When Zr2NbRu3Si3 (Amm2) is calculated with PBEsol, the maximum first-shell bond length around zirconium is 3.018 angstrom.